Simulation summary

| formula | system | theory | remark | result |
|---|---|---|---|---|
| 7.5 HF/nm² adsorbed on hydroxylated monoclinic ZrO2(001) with an initial bridging-OH coverage of 7.5 nm⁻² | surface area of 1.07 nm² per cell | r2SCAN+rVV10 | a rebuilt layer, which a real surface needn't reach | mean Bader charge before the modification (surface O bonded to 1 H of the added atoms) -1.28 e; mean Bader charge after the modification (surface O bonded to 1 H of the added atoms) -1.26 e; mean length of the intact back bonds to Zr before the modification (surface O bonded to 1 H of the added atoms) 2.060 Å; mean length of the intact back bonds to Zr after the modification (surface O bonded to 1 H of the added atoms) 2.238 Å |
| Ru(acac)2(CO)2* → Ru(acac)(CO)2* + acac* on Ru(10-15) with 5.9 NH nm⁻² preadsorbed | 1.69 nm² cell, acac: acetylacetonate | r2SCAN+rVV10//rev-vdW-DF2 | the same calculation in rev-vdW-DF2 missed its lab check on clean surfaces' barriers; the layer rearranges into a higher form than its reference, and a lower one may exist; the search may have missed a lower arrangement of the layer; DFT didn't follow the whole path | activation barrier from the adsorbed reactant 1.88 eV; energy of the transition state relative to the gas-phase reactant -0.93 eV |